Simulation summary

[r2SCAN meta-GGA] bare CoSi2(111), ending in a Si-Co-Si trilayer, recoil ejection of Si from the surface, kick along the outward normal to the Si atom, which has 3 Si-Si and 3 Si-Co bonds to the surface and is outermost, 1.10 nm² cell at 0 K: mean length of its Si-Si bonds to the surface (before the kick) = 2.60 Å, mean length of its Si-Co bonds to the surface (before the kick) = 2.27 Å, Bader charge of the kicked Si (before the kick) = 0.46 e, mean Bader charge of the Co bonded to it (before the kick) = -1.13 e, mean Bader charge of the Si bonded to it (before the kick) = 0.62 e
[r2SCAN meta-GGA] p(2×2) buckled-dimer model of the bare Si0.5Ge0.5(100) surface, recoil ejection of Si from the surface, kick along the outward normal to the Si atom, which has 2 Si-Si and 1 Si-Ge bonds to the surface and lies 0.94 Å below the highest atom, 1.22 nm² cell at 0 K: mean length of its Si-Si bonds to the surface (before the kick) = 2.33 Å, length of its Si-Ge bond to the surface (before the kick) = 2.46 Å